RPBE at r2SCAN's lattice run on alpha-aluminium oxide, defect pair of oxygen-site nitrogen and oxygen-site carbon, C1 geometry, q = 0 finished: length of the defect's N-C bond = 1.558 Å
optB88-vdW on rev-vdW-DF2 geometries run on pristine (111) facet of Ag, ordered monolayer of the phosphonic acid C12H24F3O3P (R-PO(OH)2 → RPO3H* + ½ H2, R = 12,12,12-trifluorododecyl), surface density 4.63 molecules per nm², 1 in each cell (remark: not checked against measurements) finished: SAM formation energy per molecule vs the unfunctionalized surface and gas-phase precursor (negative if exothermic) = -2.63 eV
DD-PBE0 on HSE06 geometries run on zirconium orthosilicate in I4_1/amd, tetragonal, defect pair of silicon-site phosphorus and silicon-site aluminum, charge +1, spin 1/2, about Cs symmetry, nucleus: Zr with 8 O at 2.07 to 2.30 Å, 2.23 Å from the atom with the most spin (remark: the isotropic part is numerically unsure by about 3 MHz; the isotropic part lacks core polarization) finished: ⁹¹Zr Fermi contact term A_iso = 8.31 MHz
HSE06 ΔSCF on r2SCAN+rVV10 geometries run on clean GaAs(110), C atom (bonded to 3 H and Ga; C-Ga 1.96 Å) of intact adsorbed GaMe3, 0.74 nm⁻² coverage (remark: its lab check passed, but had no case like this; at best metastable, as a reacted form is lower) finished: C 1s BE (vs. E_vac of the adsorbate-free surface, one-point calibration to experiment) = 288.14 eV
ωB97X-D3(BJ) run on an intermediate of the gas-phase silylation Pt(CH3)2(CO)2 + Si2H6 → Pt(SiH3)(CH3)(CO)2 + SiH3CH3, singlet, whose only reacting bonds are the old Pt-C and the new Pt-Si finished: S_rel (298 K, 1 bar, separated reactants as zero) = -174.5 J/(mol K), length of the extra platinum-silicon bond connecting the two reaction partners = 2.36 Å, order of the additional platinum-silicon bond between the two reacting species from Mayer analysis = 0.74, sum of Hirshfeld atomic charges Σq over the fragment from reactant 1 = 0.16 e
rev-vdW-DF2//r2SCAN+rVV10 run on α-cristobalite SiO2(101) at a hydroxyl coverage of 4.9 nm⁻² (one OH per silanol Si), reaction Al-O-H* + Zr(NMe2)4 → Al-O-Zr(NMe2)3* + HNMe2 (next cycle's ligand exchange; following O-H* + AlMe3 → O-AlMe2* + CH4 and then O-AlMe2* + H2O → O-AlMe(OH)* + CH4 and then O-AlMe(OH)* + H2O → O-Al(OH)2* + CH4; the grafted Al is bonded to one O and one OH of the surface), simulation cell of area 1.63 nm² (remark: not checked against measurements; other bonds change too; the starting surface has a lower form) finished: reaction energy from separated reactants to separated products = -1.06 eV, reaction energy from isolated reactants to adsorbed products (before desorption) = -2.78 eV, desorption energy of the gaseous byproduct = 1.72 eV
ωB97X-D3(BJ) run on gas-phase reaction MoF5 + N2H4 → Mo(NH2NH)F4 + HF finished: newly formed Mo–N bond distance in product 1 = 1.98 Å, Mayer bond order (MBO) of the newly formed Mo–N bond in the first product = 1.61, Hirshfeld atomic charge of molybdenum in product 1 = 0.93 e, r_H–F (new bond in product 2) = 0.93 Å, Mayer bond order (MBO) of the newly formed H–F bond in the second product = 0.97
PBEsol on HSE06 geometries run on Si3N4 on Si(001), interstitial H (charge +1; 0.4 Å into the Si from the interface; nearest its centre are H at 0.0 Å, N at 1.0 Å and Si at 2.3 Å) in a stack (remark: atoms' shifts narrowly missed their lab check; one small model of the interface) finished: defect-induced Si 2p BE shift in the initial-state approximation (one atom, 3.5 Å from the defect center) = 0.32 eV
DFT-HSE06 run on V_N–2H complex near the Si2N2O/Si(001) interface, 0.2 Å from interface 1 on the Si side (remark: one site in one model; the passivant doesn't stay bonded at the defect; the defect moves or rebonds away from this site) finished: spin-only total magnetic moment of the supercell, charge state +2 = 1 μB, largest atomic Hirshfeld spin population, on Si, charge state +2 = 0.49 μB
TASK run on H interstitial near the interfaces of Hf0.5Zr0.5O2 on SiO2 on Si(001), 0.7 Å on the SiO2 side of interface 2, the first interface of SiO2 with Hf0.5Zr0.5O2, bonds to 1 O (q = +1), to 1 Hf (q = -1) (remark: one site in one model; shallow levels aren't counted; its depth differs with its charge) finished: most stable defect charge state with the Fermi energy at the top of the silicon valence band = 1 e, equilibrium charge state at E_F = E_C in Si = -1 e
PBEsol on HSE06 geometries run on aluminum nitride, defect pair of aluminum-site calcium and aluminum-site calcium, charge 0, spin 1, about C1 symmetry, nucleus: Al with 4 N at 1.86 to 1.90 Å, 3.81 Å from the atom with the most spin finished: aluminum-27 nuclear quadrupole coupling eQV_zz/h = 4.75 MHz, N↑ − N↓ in the atom's Voronoi cell = -0.002 electrons
a mean-field microkinetic model on rev-vdW-DF2 (worse than guessing on published processes) run on thermal (plasma-free) ALD of Co on Co(0001), Co(CH2CHCH2)(CO)3 + H2O chemistry, doses: 10 Pa for 2 s then 100 Pa for 10 s, with 5 s purges (remark: this model missed its lab check; may miss an oxide, with no Hubbard U; the model has no sink for the precursor's carbon, so any that stays limits growth; saturation is unsure, as dense layers rebuild the surface; no growth of Co, with solid C favoured; that may be false, as this functional puts deposition too far uphill) finished: net areal density of Co atoms added per cycle at 100 °C = 0.00 atoms/nm²